First-principles data

RbMoF6 [R-3, rhombohedral]; GGA-PBEsol; DOS near E_F (about ±0.2 eV): 1.002 states/eV per atom; spin polarization P close to the Fermi level: 100 %; shear modulus (VRH average): 5.75 GPa; Young's modulus (Voigt–Reuss–Hill average): 14.61 GPa; stiffness matrix element C11: 20.96 GPa; stiffness matrix element C12: 6.79 GPa
CaMgLi [I4mm]; r²SCAN; mass density: 1.427 g/cm³; mean nearest-neighbour (NN) spacing: 3.164 Å; a: 3.785 Å; c-axis length: 11.59 Å; mean distance d_avg of the 12 nearest atoms from the Li site: 3.405 Å
K2MgBrClI2 [Immm, orthorhombic]; HSE; maximum phonon frequency at Γ (simulation cell): 252.6 cm⁻¹
Se [C2/m, monoclinic], at 1 GPa; rVV10; lowest zone-centre optic mode frequency (negative when imaginary): 64.55 cm⁻¹